DFT results

| Formula | Symmetry | Case | Functional | ¹⁴N isotropic hyperfine coupling constant [MHz] | Axial part b of the ¹⁴N hyperfine interaction (A∥ = a_iso + 2b) [MHz] | e²Qq/h (¹⁴N) [MHz] | Voronoi spin population of the atom [electrons] |
|---|---|---|---|---|---|---|---|
| wurtzite AlN | P63mc | Be on Al's site next to a vacancy of N, charge -1, spin 1/2, about Cs symmetry, nucleus: N with 4 Al at 1.88 to 1.91 Å, 1.91 Å from the atom with the most spin, mean of 2 alike | DD-PBE0 on HSE06 geometries | 15.2 | 1.21 | 0.12 | 0.028 |